Calculated properties

| Crystal | Method | Shortest C-Co distance (adsorbate C, surface Co) [Å] | Maximum C–H bond distance in the adsorbate [Å] | Length of the longest C-C bond within the adsorbed species [Å] |
|---|---|---|---|---|
| CH2CCH on the (0001) surface of cobalt | rev-vdW-DF2 | 1.99 | 1.10 | 1.42 |